formula	space group	case	theory	remark	result
MgMoSe4	C2/c	+1.5% (010) biaxial strain	rVV10	-	density of states within about 0.4 eV of the Fermi level 0.375 states/eV per atom; energy relative to the unstrained cell 2.492 meV/atom; mean in-plane stress, positive in tension 1.049 GPa
CoInO4	P21/c	-	LDA+U	-	density of states within about 0.4 eV of the Fermi level 0.426 states/eV per atom; spin polarisation near the Fermi level -69.73 %; largest spin moment on one atom 0.934 μB
BCGa2Ti6	C2/m	-	HSE12	-	density of states within about 0.4 eV of the Fermi level 0.386 states/eV per atom; energy of mixing from Ti3GaC and Ti3GaB in the Cmcm structure -1.745 meV/atom
AgBr12Ta2	P-1	-	rVV10	-	density of states within about 0.4 eV of the Fermi level 0.429 states/eV per atom; shear modulus (Hill average) 8.93 GPa; Young's modulus (Hill average) 23.23 GPa; Poisson's ratio (Hill average) 0.300
La3N2S	C2/m	-	DFT-LDA	-	density of states within about 0.4 eV of the Fermi level 0.207 states/eV per atom
Cd4S2TeSe	I-4m2	-	DFT (PBEsol)	-	density of states within about 0.4 eV of the Fermi level 0.295 states/eV per atom; highest zone-centre vibration of the computed cell 255.5 cm⁻¹
CoCr6MnSn4	I4mm	-	DFT (PBEsol)	doubtful	density of states within about 0.4 eV of the Fermi level 1.065 states/eV per atom; largest spin moment on one atom 1.874 μB; energy of mixing from Cr3MnSn2 and Cr3CoSn2 in the P4mm structure -3.120 meV/atom; spin polarisation near the Fermi level 12.51 %
Bi2S3SbSc6	C2/m	+1.6% [010] uniaxial strain	r2SCAN meta-GGA	-	density of states within about 0.4 eV of the Fermi level 0.478 states/eV per atom; energy relative to the unstrained cell 1.846 meV/atom; uniaxial stress, positive in tension 1.671 GPa